Simulation summary

NbRuN2 (P-6); DFT (PBEsol); volume 10.8 Å³/atom